formula; space group; functional; unscreened intraband plasma energy [eV]; smallest principal Drude plasma energy ħω_p [eV]; ħω of the lowest plasmon [eV]; −ε′/ε″ (633 nm); absorptance averaged over the solar spectrum in the opaque limit [%]; light transmittance τv of a 10 nm layer [%]
HfTi2Nb; P4/mmm; r2SCAN; 3.71; 3.33; 13.38; 0.19; 41; 29